First-principles data

Fe2Co2Al7 (space group C2/m), (010) surface, 7.4 Å film
functional: MS1
total magnetic moment per atom: 0.44 μ_B/atom

CaHe2ZrF6 (space group Fm-3m), neutral V(Ca) defect, 40-atom host supercell
functional: DFT (LDA)
net spin magnetic moment per cell: 2 μB